[ωB97M-V//r²SCAN+rVV10] (0001)-oriented α-Al2O3 with a hydroxylated surface, 15.3 bridge-bonded OH per nm², reaction O-H* + Zr(NEtMe)4 → O-Zr(NEtMe)3* + HNEtMe (first ligand exchange), 1.37 nm² cell (remark: r2SCAN+rVV10 missed its lab check on barriers): activation barrier from the adsorbed state = 0.50 eV, saddle-point energy relative to the separated reactants = -0.90 eV, reverse activation energy from the adsorbed products = 0.04 eV
[DD-RSH-CAM] quartz-type germanium dioxide, Zr dopant on a Ge site (ZrGe) (remark: the carriers may be the host's own; a charge may not be stable): most positive thermodynamically stable charge state = 2 e
[DFT-r2SCAN] amorphous Ga-Zn oxide (Ga:Zn = 5:1), O atom (bonded to 3 Ga and 1 Zn at 1.87 to 2.14 Å), defect-free, quenched sample 1 (remark: such values missed their lab check; a learned potential made the glass): ¹⁷O quadrupole coupling constant (C_Q) = 1.82 MHz, η (EFG) = 0.35
[a collision-limit estimate on CCSD(T)//PBE0-D3(BJ)] the gas-phase reaction WF5Cl → WF5 + Cl (remark: not checked against measurements): upper limit of log10 k∞ (k∞ in s⁻¹) at 200 °C = -16.6, upper limit of log10 k∞ (k∞ in s⁻¹) at 300 °C = -10.6, upper limit of log10 k∞ (k∞ in s⁻¹) at 400 °C = -6.4
[HSE06 on r²SCAN geometries] amorphous indium-zinc oxide (1:3 In:Zn), metal with a share of the trapped electrons at an O vacancy (charge 0) (remark: such values missed their lab check, which had only other elements; a learned potential made the glass; most sites may ionize in a larger cell; some sites include a lasting rearrangement of the glass): mean absolute nuclear quadrupole coupling constant C_Q of indium-115 across 14 sites where that atom is indium = 212 MHz, ¹¹⁵In quadrupole coupling e²qQ/h (C_Q), smallest magnitude among 14 sites occupied by In = 117 MHz, largest absolute ¹¹⁵In quadrupole coupling constant C_Q among 14 sites where the atom is In = 311 MHz, ¹¹⁵In NQCC (C_Q) magnitude scatter (1σ, N = 14 In sites) = 58 MHz, mean absolute ¹¹⁵In NQCC (C_Q) for the 10 sites with 4 O in the first coordination shell = 207 MHz, mean absolute ¹¹⁵In NQCC (C_Q) for the 3 sites with 5 O in the first coordination shell = 201 MHz
[r²SCAN+rVV10] Pca2_1 HfO2 (010) slab in vacuum (6 cation layers), polar axis c, with 3 H2O taken up on each face per 26 Å² cell (remark: not checked against measurements): E − E_ref (ref.: bulk monoclinic P21/c with isolated H2O at 0 K) = -106.5 meV per cation, relative energy of the parent bulk polymorph, referenced to bulk monoclinic P21/c = 44.8 meV per cation
[optB88-vdW//rev-vdW-DF2] reaction RuCp2* → Ru(cyclo[CCHCHCHCH])(Cp)* + H* on Al-terminated RuAl(100) (remark: the same calculation in rev-vdW-DF2 missed its lab check; the barrier may be too low, as DFT didn't follow the whole path): ETS − EIS, with the adsorbed reactant as initial state = 0.99 eV, transition-state energy relative to the gas-phase reactant = 0.34 eV
[RPBE//rev-vdW-DF2] H adatom on Ru(0001) precovered with 10.1 H atoms per nm², 1.59 nm² cell (remark: the same calculation in rev-vdW-DF2 missed its lab check on clean surfaces; the search may have missed a lower arrangement of the layer; the clean surface's cell may differ in width): shift in adsorption energy vs. the clean surface (positive if weaker) = 0.09 eV
[r²SCAN+rVV10 with HSE06 band edges] indium phosphide (InP), S dopant on a P site (SP) (remark: this method missed its lab check): most positive thermodynamically stable charge state = 1 e, minimum stable charge state = 0.00 e
[RPBE//rev-vdW-DF2] hafnium trichloride (HfCl3) (#193) (remark: not checked against measurements; has imaginary modes; open d shells are described poorly without a U): heat of formation = -1.61 eV/atom; vs measured: HfCl3 (phase not stated): formation enthalpy -195 kcal/mol, or -2.11 eV/atom (298 K)
[rev-vdW-DF2//r²SCAN+rVV10] HBr on clean AlN(10-10), coverage 1.08 per nm², intact (remark: not checked against measurements; at best metastable, as a reacted form is lower in r2SCAN+rVV10): Ead (negative values indicate attraction to the surface) = -0.69 eV
[B3LYP-D4/C-PCM with no outer waters] [MoO(H2O)5]2+ in water, distorted octahedral, singlet: largest harmonic vibrational wave number ν̃ = 3824 cm^-1
[PBE0-D3(BJ)] gas-phase reaction Li(OiPr) → Li + OiPr: Li-O internuclear distance to the outgoing ligand in the undissociated reactant = 1.584 Å, cumulative Wiberg-Mayer bond order of the leaving ligand to the remaining fragment = 0.26, relaxed stretching force constant of the bond being broken = 258 N/m, QTAIM charge of the leaving ligand in the reactant = -0.91 e, vertical bond dissociation energy, electronic energy only = 365 kJ mol⁻¹
[ωB97X-D3(BJ)] the transition state of the gas-phase protolysis HfF4 + HI → HfF3I + HF, singlet path: imaginary frequency magnitude = 609 cm^-1, overall charge on the first reactant's atoms by Hirshfeld (stockholder) partitioning = -0.09 e
[r²SCAN+rVV10//rev-vdW-DF2] reaction TiCpCl3* → TiCpCl2* + Cl* on Si-terminated C54-TiSi2(111) precovered with 18.4 Si per nm², 1.36 nm² cell (remark: the same calculation in rev-vdW-DF2 missed its lab check on clean surfaces' barriers; the surface itself rearranges; the layer rearranges into a lower form than its reference; an adsorbed state may be short-lived; the layer is metastable; only an estimate, as no saddle converged; a reactant or product has no intact minimum): reverse activation energy relative to the separately adsorbed products = 1.33 eV
[DFT-r2SCAN] O-site N dopant in amorphous InGaZnO (In/Ga/Zn = 1/3/2), mean over sites, Fermi level at the conduction band minimum, against ½N2 and ½O2 (remark: a learned potential made the glass; not checked against measurements, and a related check on crystals missed): defect formation energy, q = +1 = 5.70 eV, defect formation energy, q = -1 = 3.78 eV